Calculated properties

orthorhombic CuGeO3, isolated sheet, thickness 1 layer by LDA+U (remark: not the ground state) -> EA 6.19 eV
AuPS2 (Pm, monoclinic), isolated sheet, thickness 1 layer by rev-vdW-DF2 (remark: doubtful) -> EA 4.20 eV
(100) PoGa2Se4 surface (I4/m, tetragonal), t_film = 11.3 Å by r²SCAN -> EA 4.63 eV
BaTiV2O8 (barium titanium vanadium oxide) (P-3m1, trigonal), (10-10) facet, t_film = 14.3 Å by r²SCAN -> EA 5.46 eV